Simulation summary

Compound	Symmetry	System	Functional	Remark	Result
MoSi₂	I4/mmm, no. 139	brittle cleavage along a (001) sheet of Mn solutes occupying Mo lattice sites, C11b structure, 2.44 Mn per nm² or 1 per 4 primitive cells of the plane, neutral cell, cut between atomic planes 1.33 Å apart, with Si outermost on both sides	r²SCAN	-	largest atomic magnetic moment (at a rigid opening of 2.2 Å) 2.75 μB; largest atomic magnetic moment (rigidly separated, far apart) 2.82 μB
anatase (TiO₂)	-	Cu-on-Ti substitution (Cu(Ti)), net spin 2 μB at charge -1 and 1 μB at charge -2	HSE06	-	mass-weighted displacement ΔQ between the charge states (-1/-2) 2.33 amu^½ Å; largest displacement of an atom between the charge states (-1/-2) 0.30 Å
rocksalt MgO	-	B–B complex (B(Mg)–B(Mg)), charge -1, C2v symmetry, local vibrational mode: the 2nd highest of 5, shared by the defect's B and B	r²SCAN	its lab check passed, but had no case like this	harmonic wavenumber 977 cm-1; harmonic wavenumber (¹⁰B in place of ¹¹B at both of the defect's B) 1009 cm-1
Ru interstitial in a-TiSi₂O₆	-	mean over cells' lowest sites	HSE06 on r2SCAN geometries	not checked against measurements; a learned potential made the glass; an electronic state is unsure; charge or spin leaves the guest in some cells	transition level above valence band (+1/0) 3.71 eV